[PET-MAD, by classical dynamics] FeAl3Si2 (Pbcn), temperature: 1600: mean αL (300–1600 K) from uMLIP molecular dynamics = 14.4 10⁻⁶/K
[PET-MAD, by classical dynamics] monoclinic Sc6CN2 (C2/m), temperature: 1600: mean αL (300–1600 K) from uMLIP molecular dynamics = 11.4 10⁻⁶/K
[PET-OMat, by classical dynamics] GdGaO3 (Pnma), temperature: 1600: mean αL (300–1600 K) from uMLIP molecular dynamics = 15.3 10⁻⁶/K
[PET-MAD, by classical dynamics] orthorhombic zirconium niobium silicide (ZrNbSi) (Pnma), temperature: 1600: mean αL (300–1600 K) from uMLIP molecular dynamics = 7.6 10⁻⁶/K